Computed values

| formula | space group | case | functional | remark | result |
|---|---|---|---|---|---|
| ZrN | Fm-3m | Si on Zr's site | r2SCAN | not checked against measurements | dissolution energy of Si with elemental bulk Si and Zr as reference states 5.16 eV |
| Mo3Al | Pm-3n | chlorine trapped by the aluminum vacancy, Cl next to 11 Mo, including the vacancy's formation, Cl taken from HCl with release of H2, removed Al referred to the pure element | RPBE on rescaled r2SCAN geometries | not checked against measurements | solution energy E_sol excluding zero-point energy 5.62 eV; solution energy with zero-point vibrational energy (ZPVE) evaluated at the r2SCAN level 5.60 eV |
| Ti2N | P42/mnm | oxygen trapped by the titanium vacancy, O next to 5 Ti and 2 N, including the vacancy's formation, O taken from H2O with release of H2, removed Ti referred to the pure element | RPBE on rescaled r2SCAN geometries | not checked against measurements | solution energy E_sol excluding zero-point energy 1.89 eV; solution energy with zero-point vibrational energy (ZPVE) evaluated at the r2SCAN level 1.67 eV |
| TiAl3 | I4/mmm | fluorine trapped by the titanium vacancy, F next to 3 Al, including the vacancy's formation, F taken from F2 gas, removed Ti referred to the pure element | RPBE on rescaled r2SCAN geometries | not checked against measurements | solution energy E_sol excluding zero-point energy -0.18 eV; solution energy with zero-point vibrational energy (ZPVE) evaluated at the r2SCAN level -0.17 eV |